crystal	space group	method	result
Sr3Fe2IrO9 (strontium iron iridium oxide)	C2/m	r²SCAN+U	E(VB) − E(VB−1) in the spin channel of the valence-band maximum 0.00 eV
MoCoRu2	P4/mmm	r²SCAN	Co quadrupolar coupling constant C_Q (absolute value) 33.1 MHz; frequency of the uppermost Co NQR line 6.88 MHz; EFG V_zz (Ru) 2.19 ×10²¹ V/m²; η of the EFG at Ru 0.38; Ru quadrupolar coupling constant C_Q (absolute value) 24.3 MHz; frequency of the uppermost Ru NQR line 7.09 MHz